Calculated properties

r²SCAN+rVV10 run on a-In₂O₃–SnO₂ (37 mol% In₂O₃, 63 mol% SnO₂) (remark: a learned potential made the glass) finished: mass density = 6.73 g/cm³
r²SCAN+rVV10 run on a-HfO₂–TiO₂ (54 mol% HfO₂, 46 mol% TiO₂) (remark: a learned potential made the glass) finished: mass density = 7.067 g/cm³, Young's modulus = 129.938 GPa, average cation coordination number = 6.060, mean nearest-neighbour bond distance = 2.034 Å, formation energy relative to the pure elements = -3.531 eV/atom